Simulation summary

compound  symmetry  theory  remark  result  experiment
Ga2Al2As3Sb  Fmm2, #42  r²SCAN  -  lattice parameter a 8.199 angstrom; b 8.202 angstrom; lattice parameter c 11.57 angstrom; density 4.611 g cm⁻³; nearest-neighbor distance averaged over all atoms 2.482 angstrom; mean nearest-neighbour (NN) distance of aluminum for a coordination number of 4 2.509 angstrom  -
In6N5As  P31m, #157  GFN1-xTB (tight binding)  -  atomic volume 18.5 Å³/atom  -
O3-NaFeO2  -  optPBE-vdW  not the ground state  DOS within ~0.4 eV of E_F 0.544 states/eV per atom; spin polarization near the Fermi level -2.35 %; highest spin magnetic moment among all atomic sites 3.949 μB  NaFeO2 (β, Pna21): ordered moment = 4.2 μB (for Fe, 290 K)
LiTlInNbTe4  I222, #23  PBEsol  -  ΔE_f -0.32 eV per atom  -